Simulation summary

We ran GGA-PBEsol on the (100) surface of PbSn2Te3 (space group Immm) (4.5 Å film) and found that its surface energy per unit area is 0.24 J/m2.